Simulation summary

Within DD-RSH-CAM, interstitial B in bixbyite Dy₂O₃ is found to have a nearest-neighbour distance d_NN of B (neighbour: O), charge -2 of 1.44 Å.
Within DD-RSH-CAM, a B atom occupying an O lattice site in sinoite (Si₂ON₂) is found to have a nearest-neighbour distance d_NN of B (neighbour: O), charge +5 of 1.38 Å and a B off-site displacement, q = +5 of 3.23 Å.